formula; space group; theory; result
Y4Bi2SbSe; P2/m; r²SCAN+rVV10; "nearest neighbours (Y–Se) 3.01 Å; nearest neighbours (Y–Sb) 3.04 Å; nearest neighbours (Y–Bi) 3.09 Å"
NaLiSnBr4; Imma; r²SCAN+rVV10; "nearest neighbours (Li–Br) 2.52 Å; nearest neighbours (Na–Br) 2.92 Å; nearest neighbours (Sn–Br) 2.95 Å"